{"compound": "NaNpP2O7", "space_group": "C2, no. 5", "method": "r²SCAN+U", "calculated energy gap [eV]": 2.40}
{"compound": "KPaO2S", "space_group": "P4mm, no. 99", "method": "DFT (r2SCAN)", "mn* parallel to the (001) plane [mₑ]": 9.7, "conduction-band effective mass along c [mₑ]": 14}
{"compound": "LaMoO4F", "space_group": "P21/c, no. 14", "method": "DFT (r2SCAN)", "ΔEf [eV per atom]": -3.06}
{"compound": "CuIn2Se4", "space_group": "C2/m, no. 12", "method": "r²SCAN+rVV10", "abs(CQ) for In [MHz]": 189, "highest zero-field quadrupole resonance frequency of the In nuclei [MHz]": 31.4}
{"compound": "Ba2RhGa", "space_group": "R3m, no. 160", "method": "r²SCAN+rVV10", "R at λ = 450 nm [%]": 45, "R at λ = 550 nm [%]": 53, "R at λ = 633 nm [%]": 45, "R at λ = 650 nm [%]": 46}
{"compound": "Zr4Mn3Ir", "space_group": "P2/m, no. 10", "method": "DFT (r2SCAN)", "density of states at the Fermi energy including spin-orbit interaction [per eV per atom]": 0.73, "SOC-corrected cohesive energy [eV per atom]": 5.06}
{"compound": "Ba8Sc", "space_group": "I4/mmm, no. 139", "method": "DFT (r2SCAN)", "crystal density [g cm⁻³]": 3.54}
{"compound": "Tl2Cd(CO3)2", "space_group": "R-3m, no. 166", "method": "r²SCAN+rVV10", "cell volume per atom [Å³/atom]": 14.3}
{"compound": "Ca2ScRh4As3", "space_group": "P-4m2, no. 115", "method": "DFT (r2SCAN)", "average Bader volume of Ca [Å3]": 13.2, "average Bader volume of Sc [Å3]": 11.0, "average Bader volume of Rh [Å3]": 20.9, "average Bader volume of As [Å3]": 20.0}
{"compound": "Li5AgSe3", "space_group": "C2/c", "method": "r²SCAN shifted to the HSE06 gap", "long-wavelength limit of the optical refractive index n∞": 2.20, "high-frequency relative permittivity": 4.84, "index of refraction n for 589 nm light": 2.32, "birefringence Δn at long wavelengths": 0.023, "Δn at 589 nm": 0.049, "Vd": 11}
{"compound": "PtO2N2", "space_group": "R-3m, no. 166", "method": "r²SCAN+rVV10", "mn* parallel to the (001) plane [mₑ]": 3.0, "conduction-band effective mass along c [mₑ]": 7.4}
{"compound": "BaHfCuAs3", "space_group": "Cmcm, no. 63", "method": "DFT (r2SCAN)", "cell volume per atom [Å³/atom]": 24.0}